Simulation summary

When C15H13KN2OS2 in P-1 is calculated with r²SCAN+rVV10, the EFG V$_{zz}$ (K) is 1.60 ×10²¹ V/m², the potassium electric field gradient (EFG) asymmetry parameter is 0.78, the unsigned quadrupole coupling constant (QCC) of K is 2.33 MHz, the highest K NQR frequency is 1.28 MHz, the EFG V$_{zz}$ (O) is 16.3 ×10²¹ V/m² and the oxygen electric field gradient (EFG) asymmetry parameter is 0.42.
When PtAsSe4 in C2/m is calculated with r²SCAN+rVV10, the EFG V$_{zz}$ (As) is 4.42 ×10²¹ V/m², the arsenic electric field gradient (EFG) asymmetry parameter is 0.58, the unsigned quadrupole coupling constant (QCC) of As is 33.2 MHz and the highest As NQR frequency is 17.5 MHz.
We ran r2SCAN on La1 Ni1 Pd1 in Immm and found that its EFG V$_{zz}$ (La) is -4.44 ×10²¹ V/m², its lanthanum electric field gradient (EFG) asymmetry parameter is 0.01, its unsigned quadrupole coupling constant (QCC) of La is 22.1 MHz, its highest La NQR frequency is 4.74 MHz, its EFG V$_{zz}$ (Ni) is -1.11 ×10²¹ V/m² and its nickel electric field gradient (EFG) asymmetry parameter is 0.19.
We ran r²SCAN+rVV10 on Co1 Ir3 La8 in R-3m and found that its EFG V$_{zz}$ (Co) is -1.73 ×10²¹ V/m², its cobalt electric field gradient (EFG) asymmetry parameter is 0.00, its unsigned quadrupole coupling constant (QCC) of Co is 17.6 MHz and its highest Co NQR frequency is 3.77 MHz.
We ran r²SCAN+rVV10 on Ba1 Sr2 Te3 in P-3m1 and found that its EFG V$_{zz}$ (Ba) is -1.56 ×10²¹ V/m², its barium electric field gradient (EFG) asymmetry parameter is 0.00, its unsigned quadrupole coupling constant (QCC) of Ba is 8.88 MHz, its highest Ba NQR frequency is 4.44 MHz, its EFG V$_{zz}$ (Sr) is 0.35 ×10²¹ V/m² and its strontium electric field gradient (EFG) asymmetry parameter is 0.00.
When Al4 Mg1 Pt1 in Cmcm is calculated with r2SCAN, the EFG V$_{zz}$ (Mg) is 2.21 ×10²¹ V/m², the magnesium electric field gradient (EFG) asymmetry parameter is 0.45, the unsigned quadrupole coupling constant (QCC) of Mg is 10.6 MHz and the highest Mg NQR frequency is 3.08 MHz.
When In1 Zn3 Zr2 in Fmmm is calculated with r2SCAN, the EFG V$_{zz}$ (In) is 8.12 ×10²¹ V/m², the indium electric field gradient (EFG) asymmetry parameter is 0.08, the unsigned quadrupole coupling constant (QCC) of In is 152 MHz and the highest In NQR frequency is 25.2 MHz.
When Au1 Pd3 Ta1 in C2/m is calculated with r2SCAN, the EFG V$_{zz}$ (Ta) is 10.2 ×10²¹ V/m², the tantalum electric field gradient (EFG) asymmetry parameter is 0.60, the unsigned quadrupole coupling constant (QCC) of Ta is 785 MHz and the highest Ta NQR frequency is 162 MHz.
When Ce1 Pt2 Zn1 in P6$_3$/mmc is calculated with r2SCAN, the EFG V$_{zz}$ (Zn) is 6.63 ×10²¹ V/m², the zinc electric field gradient (EFG) asymmetry parameter is 0.00, the unsigned quadrupole coupling constant (QCC) of Zn is 19.6 MHz and the highest Zn NQR frequency is 5.87 MHz.
When ilmenite-type LiAsO3 in R-3 is calculated with r2SCAN, the EFG V$_{zz}$ (Li) is 0.069 ×10²¹ V/m², the lithium electric field gradient (EFG) asymmetry parameter is 0.00, the unsigned quadrupole coupling constant (QCC) of Li is 0.066 MHz, the highest Li NQR frequency is 0.033 MHz, the EFG V$_{zz}$ (As) is 1.52 ×10²¹ V/m² and the arsenic electric field gradient (EFG) asymmetry parameter is 0.00.
We ran r²SCAN+rVV10 on C$_{10}$H$_{10}$Cl$_2$N$_2$ in C2/c and found that its EFG V$_{zz}$ (Cl) is 0.88 ×10²¹ V/m², its chlorine electric field gradient (EFG) asymmetry parameter is 0.86, its unsigned quadrupole coupling constant (QCC) of Cl is 1.73 MHz and its highest Cl NQR frequency is 0.967 MHz.
When Mn1 Pd2 Te6 in C2/m is calculated with r²SCAN+rVV10, the EFG V$_{zz}$ (Mn) is 0.69 ×10²¹ V/m², the manganese electric field gradient (EFG) asymmetry parameter is 0.13, the unsigned quadrupole coupling constant (QCC) of Mn is 5.54 MHz, the highest Mn NQR frequency is 1.66 MHz, the EFG V$_{zz}$ (Pd) is 1.48 ×10²¹ V/m² and the palladium electric field gradient (EFG) asymmetry parameter is 0.91.
When Ca2 N1 O3 P1 in Pnma is calculated with r2SCAN, the EFG V$_{zz}$ (P) is -5.28 ×10²¹ V/m², the phosphorus electric field gradient (EFG) asymmetry parameter is 0.19, the EFG V$_{zz}$ (N) is 2.45 ×10²¹ V/m², the nitrogen electric field gradient (EFG) asymmetry parameter is 0.51, the unsigned quadrupole coupling constant (QCC) of N is 1.21 MHz and the highest N NQR frequency is 1.06 MHz.
We ran r²SCAN+rVV10 on ordered Ca$_4$As$_{2.5}$P$_{0.5}$ in I-4 and found that its EFG V$_{zz}$ (P) is 2.09 ×10²¹ V/m² and its phosphorus electric field gradient (EFG) asymmetry parameter is 0.00.
We ran r2SCAN on Ir2 Mg1 Si2 in I4/mmm and found that its EFG V$_{zz}$ (Mg) is 1.65 ×10²¹ V/m², its magnesium electric field gradient (EFG) asymmetry parameter is 0.00, its unsigned quadrupole coupling constant (QCC) of Mg is 7.94 MHz, its highest Mg NQR frequency is 2.38 MHz, its EFG V$_{zz}$ (Si) is -2.00 ×10²¹ V/m² and its silicon electric field gradient (EFG) asymmetry parameter is 0.00.
We ran r²SCAN+rVV10 on Cl4 F2 K2 Re1 in I4/mmm and found that its EFG V$_{zz}$ (K) is -0.34 ×10²¹ V/m², its potassium electric field gradient (EFG) asymmetry parameter is 0.00, its unsigned quadrupole coupling constant (QCC) of K is 0.489 MHz, its highest K NQR frequency is 0.244 MHz, its EFG V$_{zz}$ (Re) is -21.1 ×10²¹ V/m² and its rhenium electric field gradient (EFG) asymmetry parameter is 0.00.